First-principles data

Calculations on hexagonal Ba3BSbO3 [P6_3/mmc, no. 194] with r²SCAN0+SOC yield a theoretical band gap of 3.18 eV.
With B1WC, we obtain for tetragonal NaPtPS4 [I4/mcm, no. 140] (external pressure of 1 GPa) a theoretical band gap of 2.48 eV.
Calculations on ScTi [P-3m1] (2 + 2 superlattice) with SevenNet-l3i5 (machine-learned potential) yield a Voigt–Reuss–Hill shear modulus of 29.26 GPa, a Hill-averaged Young's modulus of 79.70 GPa, an isotropic Poisson ratio (VRH) of 0.362, a polycrystalline longitudinal sound velocity of 5.957 km s⁻¹, a speed of sound (shear waves, polycrystal) of 2.770 km s⁻¹ and a Debye temperature Θ_D from the average sound velocity of 340.9 K.
Calculations on monoclinic Al2S3 [Cc, no. 9] with PBEsol yield a maximum zone-centre phonon frequency ω_max of the modelled cell of 497.2 cm^-1.
Calculations on cubic SrMg4Sc [F-43m, no. 216] with WC yield a bulk modulus B_0 of 36 GPa.
Calculations on monoclinic FeNi2Te4 [C2/m, no. 12] with PBEsol yield a density of states N(E) averaged over approximately E_F ± 0.2 eV of 0.810 states/eV per atom, a Voigt–Reuss–Hill shear modulus of 46.31 GPa, a Hill-averaged Young's modulus of 120.5 GPa, an isotropic Poisson ratio (VRH) of 0.301, a polycrystalline longitudinal sound velocity of 4.382 km s⁻¹ and a speed of sound (shear waves, polycrystal) of 2.339 km s⁻¹.
Calculations on tetragonal ordered AuBr0.5I0.5 [P4_2cm, no. 101] with rVV10 yield a theoretical band gap of 1.18 eV.
With r²SCAN, we obtain for orthorhombic CsAg2Br3 [Immm, no. 71] (fixed CsAg2Cl3 cell) (remark: without LO-TO splitting) a highest-frequency Γ mode without LO–TO splitting of 189 cm^-1.
Calculations on orthorhombic InGaO3 [Cmc2_1, no. 36] (uniaxial [100] strain of +0.75%) with r²SCAN+D3(BJ) yield a theoretical band gap of 2.20 eV. Experiment gives unstrained InGaO3 (β-Ga2O3 type, C2/m) a band gap of 3.3 eV (approximate).
Calculations on CsCl-type LiPd ((111) plane strained biaxially by +3%, remaining dimensions unchanged) with HSE06 (remark: without LO-TO splitting) yield a highest-frequency Γ mode without LO–TO splitting of 354 cm^-1.
With PET-OMat-S (machine-learned potential), we obtain for tetragonal ZrCoNiSi2 [I-4m2, no. 119] (uniaxial [001] strain of +1%) (remark: without LO-TO splitting) a highest-frequency Γ mode without LO–TO splitting of 480 cm^-1.
With HSE06, we obtain for tetragonal Hf2Au3 [P4/nmm, no. 129] a theoretical band gap of 0.00 eV.